Relaxed structures from a DFT study of Zr on Al's site in Al8SbAs7 (F-43m)

They can include metastable forms and reference structures, such as a clean host or a free molecule. Learned potentials proposed many of the starting structures, and made any amorphous part.

A periodic cell (Al63As56Sb8Zr, charge +1), relaxed in r2SCAN:
128
Lattice="-11.485 0 11.485 0 11.485 11.485 -11.485 11.485 0" pbc="T T T"
Sb -0.001 0 0.001
As -2.865 2.858 0.017
Sb -5.739 5.747 0.006
As -8.629 8.619 0.021
As -2.862 0.019 2.859
As -5.738 2.871 2.874
As -0.004 2.871 2.871
As -8.613 5.746 2.873
As -2.871 5.737 2.875
As -11.468 8.62 2.861
As -5.748 8.615 2.876
As -8.613 11.481 2.873
Al -4.314 4.312 4.313
Al -7.172 7.171 4.313
Al -10.045 10.051 4.314
Al -12.917 12.925 4.314
As -8.611 2.872 5.746
As -2.871 2.874 5.738
Sb -11.48 5.746 5.747
As -5.742 5.743 5.744
Sb -0.007 5.742 5.741
As -8.61 8.613 5.738
As -2.871 8.613 5.748
As -14.284 8.685 5.682
As -11.472 11.497 5.737
Sb -5.743 11.477 5.742
As -8.625 14.344 5.745
Sb -17.223 11.488 5.751
Al -7.172 4.312 7.172
Al -9.978 7.237 7.238
Al -4.311 7.175 7.174
Al -7.236 9.988 7.241
Al -12.875 10.095 7.199
Al -10.054 12.916 7.184
Al -15.732 12.992 7.24
Al -12.982 15.734 7.24
As -8.631 0.021 8.625
As -11.469 2.858 8.622
As -5.749 2.874 8.616
As -8.611 5.736 8.615
As -2.872 5.749 8.614
As -11.479 8.616 8.615
As -5.736 8.613 8.614
As -0.01 8.614 8.615
As -14.356 11.488 8.617
As -8.612 11.49 8.615
As -2.87 11.474 8.616
As -5.749 14.343 8.613
As -11.48 14.358 8.614
As -8.625 17.221 8.615
As -14.281 5.681 8.689
As -17.291 8.688 8.688
Al -7.236 7.239 9.989
Al -9.982 9.996 9.997
Al -12.974 12.986 9.996
Al -15.729 15.733 9.988
Al -10.046 4.311 10.053
Al -12.874 7.201 10.098
Al -15.775 10.097 10.099
Al -4.314 10.052 10.054
Al -18.659 12.925 10.055
Al -7.179 12.91 10.06
Al -10.06 15.79 10.06
Al -12.917 18.656 10.053
As -8.616 2.871 11.484
As -11.473 5.735 11.498
Sb -5.745 5.739 11.478
As -14.356 8.617 11.492
As -8.611 8.615 11.491
As -2.871 8.613 11.477
As -17.236 11.5 11.502
Sb -11.483 11.487 11.487
As -5.743 11.485 11.486
As -14.355 14.357 11.49
As -8.613 14.357 11.482
As -11.485 17.227 11.486
Al -12.919 4.311 12.925
Al -10.053 7.183 12.916
Al -18.659 10.051 12.926
Al -7.178 10.058 12.912
Al -15.787 12.919 12.918
Al -4.319 12.917 12.918
Al -12.91 15.79 12.911
Al -10.055 18.651 12.92
Al -15.732 7.239 12.992
Al -12.972 9.997 12.987
Al -21.477 12.977 12.981
Al -9.988 12.98 12.981
Al -18.72 15.733 12.973
Al -7.238 15.731 12.983
Al -15.734 18.719 12.965
Al -12.981 21.472 12.974
As -8.628 5.739 14.344
As -5.747 8.611 14.346
As -17.228 14.344 14.347
As -14.357 17.22 14.346
As -11.478 8.614 14.358
As -14.355 11.491 14.357
As -8.612 11.48 14.358
As -11.488 14.356 14.357
Al -12.981 7.241 15.733
Al -15.728 9.989 15.733
Al -18.72 12.972 15.738
Al -7.236 12.979 15.734
Al -21.483 15.732 15.738
Al -9.987 15.731 15.732
Al -12.945 18.702 15.693
Al -15.751 21.512 15.692
Al -10.058 10.059 15.791
Al -12.909 12.909 15.79
Al -15.775 15.756 15.758
Al -18.702 18.68 15.755
As -8.626 8.613 17.224
As -11.483 11.485 17.228
As -14.357 14.342 17.22
As -17.303 17.155 17.153
Al -12.917 10.052 18.656
Al -10.053 12.92 18.651
Al -15.733 12.963 18.721
Al -12.946 15.691 18.703
Al -18.698 15.757 18.681
Al -21.49 18.721 18.722
Zr -15.798 18.654 18.662
Al -18.768 21.513 18.707
Al -12.981 12.971 21.475
Al -15.753 15.692 21.51
Al -18.764 18.705 21.512
Al -21.484 21.473 21.476

A periodic cell (Al63As56Sb8Zr, charge -1, atomic moments summing to 1 μB), relaxed in r2SCAN:
128
Lattice="-11.485 0 11.485 0 11.485 11.485 -11.485 11.485 0" pbc="T T T"
As -2.87 2.843 0.037
As -8.632 8.618 0.028
As -2.868 0.023 2.857
As -5.741 2.873 2.871
As -0.006 2.874 2.872
As -8.613 5.744 2.875
As -2.875 5.734 2.868
As -11.456 8.62 2.85
As -5.751 8.611 2.872
As -8.614 11.48 2.873
Al -4.311 4.307 4.309
Al -7.177 7.173 4.312
Al -10.051 10.057 4.31
Al -12.914 12.921 4.307
As -14.261 8.71 5.641
As -8.617 2.873 5.748
As -2.872 2.869 5.736
As -5.743 5.739 5.745
Sb -0.005 5.739 5.742
As -8.618 8.613 5.737
As -2.873 8.611 5.75
As -11.472 11.502 5.742
Sb -5.746 11.483 5.746
As -8.633 14.338 5.747
Al -7.18 4.308 7.178
Al -9.998 7.238 7.239
Al -4.311 7.173 7.178
Al -7.243 9.986 7.242
Al -12.899 10.074 7.162
Al -10.053 12.916 7.177
Al -15.734 12.978 7.239
Al -12.984 15.726 7.241
As -8.624 0.019 8.616
As -11.452 2.845 8.616
As -5.751 2.87 8.616
As -8.62 5.736 8.614
As -2.873 5.745 8.617
As -11.497 8.61 8.617
As -5.739 8.611 8.617
As -0.006 8.613 8.616
As -14.357 11.481 8.616
As -8.615 11.489 8.618
As -2.873 11.48 8.616
As -11.48 14.356 8.618
As -5.75 14.357 8.614
As -8.614 17.22 8.609
As -14.264 5.641 8.715
As -17.311 8.704 8.71
Al -7.244 7.236 9.99
Al -9.994 9.984 9.986
Al -7.173 12.918 10.05
Al -12.983 12.979 9.99
Al -15.734 15.728 9.992
Al -10.053 4.308 10.056
Al -12.896 7.156 10.077
Al -15.811 10.077 10.077
Al -4.31 10.051 10.054
Al -18.665 12.921 10.058
Al -10.049 15.797 10.051
Al -12.919 18.66 10.055
Sb -11.485 0.002 11.482
As -8.616 2.872 11.482
As -11.464 5.742 11.508
Sb -5.748 5.74 11.489
As -14.358 8.608 11.475
As -8.617 8.614 11.49
As -2.872 8.614 11.484
As -17.231 11.506 11.504
Sb -11.489 11.48 11.489
As -5.746 11.48 11.485
As -14.356 14.356 11.493
As -8.615 14.353 11.481
As -11.488 17.224 11.484
Al -12.916 4.309 12.919
Al -10.05 7.176 12.924
Al -7.176 10.047 12.919
Al -18.661 10.057 12.921
Al -15.794 12.916 12.921
Al -4.314 12.911 12.923
Al -12.921 15.796 12.923
Al -10.051 18.656 12.918
Al -15.735 7.237 12.975
Al -12.991 9.981 12.98
Al -21.475 12.982 12.983
Al -9.991 12.978 12.984
Al -18.729 15.728 12.985
Al -7.237 15.735 12.976
Al -15.736 18.723 12.984
Al -12.978 21.478 12.98
As -8.628 5.749 14.345
As -17.225 14.336 14.337
As -11.485 8.614 14.358
As -5.753 8.613 14.357
As -14.356 11.486 14.36
As -8.616 11.475 14.358
As -11.493 14.353 14.36
As -14.361 17.221 14.357
Al -12.986 7.236 15.729
Al -15.734 9.986 15.732
Al -18.724 12.98 15.732
Al -7.242 12.982 15.732
Al -21.474 15.73 15.729
Al -9.997 15.736 15.737
Al -12.953 18.735 15.698
Al -15.726 21.502 15.702
Al -10.053 10.045 15.799
Al -12.925 12.917 15.801
Al -15.815 15.772 15.773
Al -18.673 18.64 15.782
As -8.615 8.608 17.22
As -11.488 11.48 17.227
Sb -5.749 11.485 17.227
As -14.359 14.357 17.223
As -17.297 17.148 17.153
Sb -11.502 17.227 17.235
Al -18.679 15.775 18.64
Al -12.92 10.051 18.663
Al -10.047 12.909 18.659
Al -15.733 12.985 18.725
Al -12.958 15.693 18.743
Al -21.475 18.722 18.722
Zr -15.766 18.674 18.678
Al -18.749 21.489 18.733
Al -12.982 12.983 21.474
Al -15.715 15.69 21.505
Al -18.755 18.736 21.496
Al -21.472 21.475 21.475
Sb -17.225 17.227 22.957

A periodic cell (Al63As56Sb8Zr, atomic moments summing to 0.6 μB), relaxed in r2SCAN:
128
Lattice="-11.485 0 11.485 0 11.485 11.485 -11.485 11.485 0" pbc="T T T"
As -2.866 2.855 0.019
As -8.634 8.617 0.024
Sb -11.484 11.483 0.005
As -2.863 0.017 2.863
As -5.736 2.873 2.869
As -0.004 2.87 2.869
As -8.607 5.745 2.869
As -2.869 5.736 2.87
As -11.456 8.618 2.857
As -5.746 8.612 2.869
As -8.609 11.48 2.87
Al -4.31 4.311 4.31
Al -7.171 7.172 4.31
Al -10.043 10.055 4.31
Al -12.911 12.921 4.312
As -8.608 2.87 5.744
As -2.869 2.872 5.736
Sb -11.481 5.738 5.741
As -5.74 5.742 5.742
Sb -0.002 5.743 5.744
As -8.61 8.613 5.737
As -2.87 8.613 5.748
As -14.251 8.7 5.672
Sb -17.223 11.481 5.743
As -11.461 11.503 5.738
Sb -5.74 11.479 5.744
As -8.635 14.334 5.743
Al -7.173 4.31 7.173
Al -9.988 7.236 7.236
Al -4.31 7.174 7.175
Al -7.237 9.989 7.24
Al -12.875 10.089 7.174
Al -10.053 12.916 7.18
Al -15.732 12.981 7.236
Al -12.979 15.732 7.239
As -8.637 0.028 8.62
As -11.453 2.849 8.62
As -5.747 2.872 8.614
As -8.611 5.737 8.614
As -2.871 5.747 8.615
As -11.479 8.616 8.618
As -5.736 8.614 8.616
As -0.006 8.613 8.614
As -14.354 11.482 8.613
As -8.611 11.489 8.618
As -2.869 11.478 8.615
As -11.481 14.356 8.617
As -5.747 14.351 8.615
As -8.62 17.216 8.615
As -14.249 5.657 8.691
As -17.331 8.706 8.694
Al -7.235 7.237 9.993
Al -9.984 9.991 9.997
Al -12.979 12.98 9.994
Al -15.732 15.733 9.992
Al -10.043 4.308 10.055
Al -12.879 7.171 10.084
Al -15.795 10.078 10.074
Al -4.309 10.053 10.056
Al -18.659 12.921 10.054
Al -7.171 12.913 10.057
Al -10.056 15.793 10.057
Al -12.916 18.658 10.055
Sb -17.221 5.745 11.476
As -11.462 5.737 11.502
As -14.357 8.611 11.474
As -8.608 8.615 11.495
As -2.869 8.613 11.482
As -17.228 11.498 11.496
Sb -11.482 11.487 11.488
As -5.741 11.482 11.489
As -20.095 14.356 11.484
As -14.355 14.357 11.492
As -8.611 14.355 11.48
Sb -17.226 17.228 11.489
As -11.487 17.225 11.487
Al -12.913 4.31 12.918
Al -10.051 7.179 12.919
Al -18.657 10.052 12.917
Al -7.17 10.053 12.921
Al -15.793 12.918 12.919
Al -4.311 12.914 12.919
Al -12.917 15.795 12.92
Al -10.053 18.653 12.918
Al -15.731 7.236 12.978
Al -12.981 9.989 12.976
Al -21.473 12.978 12.98
Al -9.987 12.981 12.982
Al -18.72 15.732 12.982
Al -7.231 15.735 12.974
Al -15.73 18.722 12.982
Al -12.976 21.473 12.982
As -8.631 5.743 14.344
As -11.483 8.615 14.354
As -14.355 11.487 14.353
As -8.611 11.48 14.358
As -17.221 14.347 14.352
As -11.489 14.355 14.357
As -14.356 17.223 14.361
As -17.23 20.095 14.36
Al -12.979 7.237 15.732
Al -15.73 9.988 15.731
Al -18.72 12.975 15.735
Al -7.23 12.978 15.732
Al -21.481 15.731 15.733
Al -9.985 15.732 15.73
Al -12.944 18.724 15.702
Al -15.728 21.495 15.709
Al -10.057 10.053 15.791
Al -12.917 12.913 15.793
Al -15.798 15.779 15.784
Al -18.687 18.653 15.771
As -8.621 8.616 17.218
As -11.485 11.484 17.224
As -14.355 14.351 17.221
As -17.321 17.15 17.165
Al -12.915 10.053 18.658
Al -10.051 12.917 18.651
Al -15.731 12.976 18.722
Al -12.939 15.688 18.722
Al -18.694 15.757 18.655
Al -21.476 18.722 18.722
Zr -15.784 18.668 18.676
Al -18.767 21.515 18.72
Al -12.974 12.975 21.476
Al -15.726 15.703 21.494
Al -18.761 18.721 21.505
Al -21.479 21.476 21.476

A periodic cell (Al31As28Sb4Zr, charge +1), relaxed in r2SCAN:
64
Lattice="0 11.485 0 -11.485 0 0 0 0 11.485" pbc="T T T"
Sb -11.479 0.002 0.002
As -5.747 0.01 0.013
As -2.861 2.851 0.022
As -11.466 5.731 0.013
As -8.628 8.618 0.024
As -2.864 8.611 0.003
Al -4.306 1.421 1.439
Al -1.423 4.301 1.433
Al -10.056 7.173 1.44
Al -7.174 10.051 1.435
Al -9.986 1.488 1.499
Al -7.236 4.241 1.488
Al -4.244 7.229 1.492
Al -1.484 9.993 1.493
As -2.856 0.008 2.865
As -5.741 2.855 2.857
As 0 2.866 2.87
As -8.621 5.737 2.859
As -2.864 5.733 2.863
As -11.47 8.621 2.864
As -5.74 8.611 2.861
As -8.609 11.474 2.872
Al -7.237 1.485 4.247
Al -9.992 4.241 4.247
Al -1.462 7.223 4.215
Al -4.256 10.016 4.216
Al -1.422 1.426 4.308
Al -4.283 4.263 4.268
Al -7.211 7.195 4.268
Al -10.049 10.052 4.309
As -5.818 5.659 5.647
As -11.474 0.002 5.735
Sb -5.737 0 5.741
As -8.627 2.851 5.741
As -2.869 2.855 5.736
Sb -11.478 5.741 5.741
As -8.621 8.606 5.738
As -2.821 8.658 5.705
Al -10.055 1.422 7.173
Al -4.245 1.485 7.241
Al -1.451 4.199 7.213
Al -7.214 4.262 7.186
Zr -4.343 7.141 7.205
Al -9.99 7.229 7.241
Al -7.279 10.028 7.214
Al -1.394 10.081 7.19
As -8.624 0.018 8.624
As -11.461 2.853 8.622
As -5.744 2.863 8.613
As -8.613 5.731 8.614
As -11.477 8.615 8.615
As -2.861 11.482 8.616
As -2.772 5.671 8.69
As -5.811 8.707 8.693
Al -1.488 1.49 9.997
Al -4.256 4.202 10.029
Al -7.279 7.224 10.031
Al -9.988 9.992 9.999
Al -7.175 1.432 10.061
Al -10.046 4.301 10.06
Al -1.382 7.197 10.097
Al -4.282 10.094 10.099
As -8.612 2.865 11.483
Sb -5.738 5.741 11.483

A periodic cell (Al31As28Sb4Zr, net moment 1 μB), relaxed in HSE06:
64
Lattice="0 11.485 0 -11.485 0 0 0 0 11.485" pbc="T T T"
As -5.74 0.026 0.004
As -2.853 2.854 0.018
As -11.462 5.746 0.001
As -8.612 8.623 0
Al -4.302 1.434 1.422
Al -1.425 4.319 1.424
Al -10.042 7.182 1.42
Al -7.166 10.059 1.42
Al -9.984 1.501 1.481
Al -7.225 4.26 1.474
Al -4.243 7.242 1.479
Al -1.484 9.997 1.476
As -2.851 0.03 2.839
As -5.734 2.86 2.836
As -8.614 5.752 2.848
As -11.459 8.626 2.844
As -8.607 0 2.855
As -11.48 2.882 2.857
As -2.866 5.747 2.859
As -5.737 8.623 2.858
Al -7.231 1.496 4.232
Al -9.991 4.26 4.239
Al -1.466 7.25 4.211
Al -4.238 10.039 4.201
Al -1.422 1.442 4.295
Al -4.31 4.283 4.267
Al -7.188 7.182 4.279
Al -10.043 10.058 4.296
As -11.459 0.023 5.718
Sb -5.739 0.008 5.727
As -8.628 2.857 5.724
As -2.863 2.872 5.72
As -5.822 5.652 5.652
Sb -0.003 5.752 5.731
As -8.608 8.619 5.724
As -2.782 8.729 5.653
Al -10.046 1.433 7.158
Al -4.244 1.497 7.223
Al -1.45 4.21 7.225
Al -7.207 4.278 7.153
Al -9.989 7.241 7.222
Zr -4.282 7.158 7.169
Al -7.265 10.031 7.225
Al -1.391 10.1 7.158
As -8.623 0.033 8.608
As -2.858 0.009 8.603
As -11.445 2.857 8.608
As -5.743 2.875 8.601
As -8.605 5.746 8.596
As -11.482 8.625 8.599
As -2.769 5.642 8.704
As -5.794 8.722 8.664
Al -7.169 1.443 10.045
Al -1.481 1.498 9.984
Al -4.241 4.207 10.024
Al -10.04 4.319 10.041
Al -7.246 7.251 9.989
Al -9.984 9.998 9.981
Al -1.397 7.184 10.069
Al -4.306 10.094 10.071
Sb -11.473 0.006 11.473
As -8.606 2.882 11.468
Sb -5.732 5.755 11.462
As -2.865 8.621 11.464

A periodic cell (Al31As28Sb4Zr, charge -1, net moment 2 μB), relaxed in HSE06:
64
Lattice="0 11.485 0 -11.485 0 0 0 0 11.485" pbc="T T T"
As -5.743 0.025 0.015
As -2.858 2.858 0.019
As -11.459 5.741 0.015
As -8.626 8.626 0.019
Al -4.309 1.442 1.425
Al -1.432 4.315 1.433
Al -10.042 7.175 1.426
Al -7.169 10.052 1.433
Al -9.991 1.493 1.49
Al -7.232 4.252 1.485
Al -4.251 7.233 1.491
Al -1.495 9.989 1.482
As -2.861 0.035 2.838
As -5.737 2.858 2.85
As -8.625 5.747 2.85
As -11.449 8.623 2.838
As -0.004 2.873 2.867
As -2.873 5.735 2.872
As -5.749 8.611 2.872
As -8.611 11.48 2.867
Al -7.229 1.487 4.247
Al -9.997 4.255 4.247
Al -1.45 7.245 4.201
Al -4.239 10.034 4.201
Al -1.434 1.437 4.309
Al -4.336 4.291 4.303
Al -7.193 7.148 4.303
Al -10.047 10.05 4.309
As -2.73 8.754 5.598
As -11.459 0.025 5.732
As -8.627 2.857 5.728
As -2.876 2.866 5.731
As -5.812 5.672 5.686
Sb -0.017 5.734 5.747
As -8.618 8.608 5.731
Sb -5.75 11.467 5.747
Al -7.196 4.288 7.149
Zr -4.253 7.231 7.144
Al -10.044 1.44 7.168
Al -4.252 1.485 7.232
Al -9.999 7.232 7.233
Al -1.395 10.089 7.163
Al -1.489 4.21 7.256
Al -7.274 9.995 7.256
As -8.63 0.031 8.613
As -11.453 2.854 8.613
As -5.745 2.873 8.605
As -8.611 5.739 8.605
As -0.008 8.612 8.614
As -2.872 11.476 8.614
As -2.795 5.665 8.695
As -5.819 8.689 8.695
Al -7.172 1.439 10.049
Al -1.494 1.494 9.984
Al -4.231 4.218 10.009
Al -10.045 4.312 10.049
Al -7.266 7.253 10.009
Al -9.99 9.99 9.984
Al -1.42 7.149 10.075
Al -4.335 10.064 10.076
Sb -11.483 0.001 11.478
As -8.611 2.872 11.476
Sb -5.74 5.744 11.469
As -2.872 8.611 11.474

A periodic cell (Al31As28Sb4Zr, net moment 1 μB), relaxed in HSE06 with forces of up to 0.11 eV/Å left:
64
Lattice="0 11.485 0 -11.485 0 0 0 0 11.485" pbc="T T T"
As -5.742 0.017 0.01
As -2.866 2.865 0.01
As -11.462 5.737 0.013
As -8.637 8.626 0.029
Al -4.308 1.438 1.428
Al -1.429 4.31 1.427
Al -10.055 7.175 1.431
Al -7.17 10.054 1.431
Al -9.984 1.498 1.492
Al -7.232 4.248 1.485
Al -4.242 7.24 1.492
Al -1.495 9.99 1.489
As -8.629 5.744 2.844
As -11.456 8.626 2.847
As -2.863 0.023 2.851
As -5.735 2.865 2.857
As -0.006 2.871 2.863
As -2.865 5.737 2.864
As -5.745 8.614 2.866
As -8.607 11.48 2.865
Al -7.233 1.491 4.243
Al -9.989 4.243 4.237
Al -1.454 7.243 4.204
Al -4.234 10.008 4.213
Al -1.43 1.433 4.304
Al -4.305 4.29 4.287
Al -7.207 7.168 4.273
Al -10.047 10.056 4.303
As -11.464 0.02 5.726
As -8.631 2.85 5.734
As -2.869 2.869 5.73
Sb -11.48 5.741 5.733
As -5.839 5.655 5.657
As -8.616 8.615 5.726
As -2.759 8.698 5.662
Sb -5.736 11.474 5.738
Al -10.055 1.433 7.167
Al -4.244 1.493 7.234
Al -1.461 4.21 7.235
Al -7.21 4.271 7.162
Al -9.988 7.238 7.235
Zr -4.332 7.197 7.18
Al -7.283 10.025 7.237
Al -1.387 10.089 7.166
As -8.633 0.036 8.617
As -11.455 2.855 8.617
As -5.745 2.873 8.604
As -8.614 5.733 8.609
As -11.482 8.62 8.611
As -2.864 11.478 8.607
As -2.764 5.683 8.676
As -5.848 8.71 8.716
Al -1.495 1.497 9.985
Al -4.236 4.227 9.995
Al -7.288 7.241 10.031
Al -9.987 9.993 9.987
Al -7.169 1.437 10.05
Al -10.046 4.308 10.052
Al -1.392 7.171 10.081
Al -4.305 10.082 10.079
Sb -11.483 0.004 11.481
As -8.607 2.872 11.473
Sb -5.734 5.747 11.472
As -2.867 8.614 11.47

A periodic cell (Al31As28Sb4Zr, charge -3, net moment 4 μB), relaxed in HSE06:
64
Lattice="0 11.485 0 -11.485 0 0 0 0 11.485" pbc="T T T"
As -5.742 0.023 0.012
As -2.857 2.852 0.02
As -11.461 5.742 0.012
As -8.632 8.626 0.02
Al -4.307 1.438 1.433
Al -1.434 4.307 1.441
Al -10.046 7.177 1.433
Al -7.177 10.05 1.441
Al -9.991 1.493 1.494
Al -7.235 4.249 1.495
Al -4.247 7.237 1.498
Al -1.504 9.98 1.506
As -2.863 0.042 2.841
As -5.736 2.856 2.848
As -8.628 5.748 2.848
As -11.442 8.62 2.841
As -0.003 2.872 2.867
As -2.873 5.729 2.862
As -5.755 8.611 2.862
As -8.612 11.481 2.867
Al -7.234 1.49 4.243
Al -9.994 4.25 4.243
Al -1.472 7.253 4.186
Al -4.231 10.011 4.186
Al -1.438 1.437 4.31
Al -4.346 4.3 4.299
Al -7.184 7.138 4.299
Al -10.047 10.046 4.31
As -2.735 8.749 5.597
As -11.46 0.024 5.735
As -8.618 2.866 5.736
As -2.873 2.878 5.731
As -5.792 5.692 5.683
Sb -0.018 5.746 5.733
As -8.606 8.611 5.731
Sb -5.738 11.466 5.733
Al -10.044 1.44 7.169
Al -4.249 1.488 7.238
Al -7.174 4.309 7.156
Al -9.995 7.235 7.238
Zr -4.244 7.239 7.186
Al -1.413 10.07 7.161
Al -1.481 4.22 7.264
Al -7.264 10.003 7.264
As -8.63 0.034 8.613
As -11.45 2.854 8.613
As -5.749 2.874 8.599
As -8.61 5.735 8.6
As -0.011 8.614 8.607
As -2.87 11.473 8.607
As -2.791 5.648 8.708
As -5.836 8.693 8.708
Al -7.171 1.435 10.043
Al -1.5 1.491 9.977
Al -4.237 4.213 10.003
Al -10.048 4.313 10.043
Al -7.271 7.247 10.003
Al -9.993 9.984 9.977
Al -1.422 7.151 10.066
Al -4.333 10.062 10.066
As -8.609 2.875 11.47
Sb -5.739 5.744 11.468
As -2.868 8.616 11.472
Sb -0.005 11.479 11.48

A periodic cell (Al31As28Sb4Zr, charge -2, net moment 3 μB), relaxed in HSE06:
64
Lattice="0 11.485 0 -11.485 0 0 0 0 11.485" pbc="T T T"
As -5.741 0.018 0.014
As -2.856 2.853 0.021
As -11.466 5.743 0.014
As -8.631 8.628 0.021
Al -4.303 1.443 1.429
Al -1.441 4.304 1.44
Al -10.041 7.181 1.429
Al -7.179 10.043 1.44
Al -9.987 1.497 1.497
Al -7.238 4.246 1.486
Al -4.242 7.242 1.499
Al -1.504 9.98 1.5
As -2.861 0.045 2.841
As -5.735 2.859 2.845
As -8.625 5.749 2.845
As -11.439 8.623 2.841
As -0.004 2.874 2.869
As -2.874 5.731 2.869
As -5.753 8.61 2.869
As -8.61 11.48 2.869
Al -7.234 1.495 4.241
Al -9.989 4.25 4.241
Al -1.468 7.26 4.188
Al -4.223 10.016 4.188
Al -1.439 1.443 4.31
Al -4.333 4.286 4.3
Al -7.198 7.151 4.3
Al -10.041 10.045 4.31
As -2.74 8.744 5.603
As -11.461 0.023 5.736
As -8.625 2.859 5.732
As -2.87 2.874 5.736
As -5.811 5.673 5.676
Sb -0.013 5.747 5.737
As -8.609 8.613 5.736
Sb -5.737 11.471 5.737
Al -10.043 1.441 7.17
Al -4.243 1.494 7.241
Al -7.198 4.286 7.155
Al -9.99 7.241 7.241
Zr -4.258 7.226 7.171
Al -1.417 10.067 7.157
Al -1.478 4.216 7.262
Al -7.268 10.005 7.262
As -8.63 0.036 8.614
As -11.448 2.854 8.614
As -5.75 2.873 8.605
As -8.611 5.734 8.605
As -0.012 8.614 8.609
As -2.87 11.472 8.609
As -2.789 5.653 8.699
As -5.831 8.695 8.699
Al -7.176 1.439 10.046
Al -1.502 1.497 9.975
Al -4.223 4.207 10.005
Al -10.045 4.307 10.047
Al -7.277 7.26 10.005
Al -9.987 9.982 9.975
Al -1.428 7.158 10.064
Al -4.326 10.056 10.064
As -8.612 2.871 11.473
Sb -5.736 5.747 11.466
As -2.869 8.615 11.475
Sb -0.002 11.482 11.479

A periodic cell (Al31As28Sb4Zr, net moment 1 μB), relaxed in DD-RSH-CAM:
64
Lattice="0 11.485 0 -11.485 0 0 0 0 11.485" pbc="T T T"
As -5.74 0.026 0.004
As -2.853 2.854 0.018
As -11.462 5.746 0.001
As -8.612 8.623 0
Al -4.302 1.433 1.422
Al -1.425 4.32 1.424
Al -10.042 7.182 1.42
Al -7.166 10.059 1.42
Al -9.984 1.501 1.481
Al -7.226 4.26 1.474
Al -4.243 7.242 1.48
Al -1.485 9.997 1.476
As -2.851 0.03 2.839
As -5.734 2.861 2.836
As -8.614 5.753 2.848
As -11.459 8.626 2.844
As -8.607 0 2.855
As -11.481 2.882 2.857
As -2.866 5.747 2.859
As -5.737 8.623 2.858
Al -7.232 1.497 4.232
Al -9.99 4.26 4.239
Al -1.467 7.251 4.211
Al -4.238 10.039 4.201
Al -1.422 1.441 4.295
Al -4.31 4.283 4.267
Al -7.188 7.183 4.279
Al -10.043 10.058 4.296
As -11.459 0.023 5.718
Sb -5.739 0.008 5.726
As -8.628 2.857 5.724
As -2.863 2.872 5.72
As -5.822 5.652 5.653
Sb -0.003 5.753 5.731
As -8.608 8.619 5.724
As -2.783 8.728 5.655
Al -10.046 1.433 7.158
Al -4.244 1.497 7.223
Al -1.451 4.209 7.225
Al -7.208 4.277 7.153
Al -9.989 7.241 7.223
Zr -4.283 7.157 7.17
Al -7.266 10.03 7.225
Al -1.391 10.099 7.158
As -8.623 0.034 8.608
As -2.858 0.009 8.603
As -11.444 2.857 8.608
As -5.743 2.875 8.6
As -8.605 5.746 8.596
As -11.482 8.625 8.599
As -2.769 5.643 8.703
As -5.793 8.722 8.663
Al -7.169 1.443 10.045
Al -1.481 1.498 9.983
Al -4.241 4.207 10.023
Al -10.04 4.319 10.042
Al -7.247 7.251 9.988
Al -9.983 9.997 9.98
Al -1.397 7.185 10.069
Al -4.306 10.094 10.071
Sb -11.473 0.006 11.473
As -8.606 2.882 11.468
Sb -5.732 5.755 11.462
As -2.865 8.621 11.464

A periodic cell (Al31As28Sb4Zr, charge -1, net moment 2 μB), relaxed in DD-RSH-CAM:
64
Lattice="0 11.485 0 -11.485 0 0 0 0 11.485" pbc="T T T"
As -5.743 0.025 0.015
As -2.858 2.858 0.018
As -11.459 5.741 0.015
As -8.626 8.626 0.018
Al -4.309 1.442 1.425
Al -1.432 4.315 1.433
Al -10.042 7.175 1.426
Al -7.169 10.052 1.433
Al -9.99 1.493 1.491
Al -7.233 4.251 1.485
Al -4.25 7.233 1.491
Al -1.496 9.988 1.483
As -2.86 0.035 2.838
As -5.736 2.858 2.85
As -8.625 5.747 2.85
As -11.448 8.623 2.838
As -0.004 2.873 2.867
As -2.873 5.735 2.872
As -5.749 8.611 2.872
As -8.61 11.48 2.867
Al -7.229 1.488 4.247
Al -9.996 4.255 4.247
Al -1.451 7.245 4.201
Al -4.238 10.033 4.201
Al -1.434 1.437 4.309
Al -4.335 4.291 4.302
Al -7.193 7.149 4.302
Al -10.047 10.05 4.309
As -2.732 8.752 5.601
As -11.459 0.025 5.732
As -8.627 2.857 5.728
As -2.876 2.866 5.731
As -5.812 5.672 5.685
Sb -0.017 5.734 5.747
As -8.618 8.608 5.731
Sb -5.75 11.467 5.747
Al -7.197 4.287 7.149
Zr -4.257 7.227 7.144
Al -10.044 1.439 7.167
Al -4.251 1.485 7.233
Al -9.999 7.232 7.233
Al -1.395 10.088 7.163
Al -1.489 4.21 7.256
Al -7.274 9.995 7.257
As -8.629 0.032 8.613
As -11.452 2.855 8.613
As -5.745 2.873 8.605
As -8.611 5.739 8.605
As -0.008 8.612 8.614
As -2.872 11.476 8.614
As -2.797 5.667 8.694
As -5.817 8.687 8.695
Al -7.172 1.438 10.05
Al -1.494 1.494 9.983
Al -4.231 4.218 10.009
Al -10.046 4.312 10.05
Al -7.266 7.253 10.009
Al -9.99 9.989 9.983
Al -1.419 7.15 10.076
Al -4.334 10.065 10.076
Sb -11.483 0.001 11.478
As -8.611 2.872 11.476
Sb -5.74 5.744 11.469
As -2.872 8.612 11.473
